ωB97X-D3(BJ) gives the product complex of the gas-phase ligand exchange PtF6 + SiH2Cl2 → PtClF5 + SiH2ClF (triplet) a S_rel (298 K, 1 bar, separated reactants as zero) of -145.2 J/(mol K), a fluorine–chlorine interatomic distance for the additional bond joining the reactants of 4.20 Å, a MBO(F–Cl) for the additional bond between reactants 1 and 2 of 0.12, a fluorine–silicon interatomic distance for the additional bond joining the reactants of 1.98 Å, a MBO(F–Si) for the additional bond between reactants 1 and 2 of 0.46 and a total Hirshfeld charge of the reactant 1 fragment of -0.30 e.

ωB97X-D3(BJ) gives the initial complex of SiHCl(CH3)2 with AlH3 on the gas-phase ligand-exchange pathway to SiH2ClCH3 + AlH2(CH3) (singlet spin state) a S_rel (298 K, 1 bar, separated reactants as zero) of -132.5 J/(mol K), a chlorine–aluminum interatomic distance for the additional bond joining the reactants of 2.49 Å, a MBO(Cl–Al) for the additional bond between reactants 1 and 2 of 0.37 and a total Hirshfeld charge of the reactant 1 fragment of 0.26 e.